Calculated properties

1. (0001) face of ruthenium with 25% of its hcp hollows filled by oxygen in a 2×2 superstructure, surface Ru atom (bonded to O and 9 Ru, and to N of the adsorbate; 1.1 Å below the adsorbate-free surface's top heavy atom) beside the adsorbed product of the step SiMe3(NMe2) → SiMe3* + NMe2*, adsorbed at a surface density of 0.99 × 10¹⁴ per cm²: PBEsol ΔSCF on r²SCAN+rVV10 geometries (remark: its lab check passed, but had no case like this; the product may have lower forms) core-level Ru 3d5/2 binding energy (from the Fermi level, calibrated to one measured line) 280.23 eV, core-level Ru 3d5/2 binding-energy shift (relative to the substrate's own line) 0.24 eV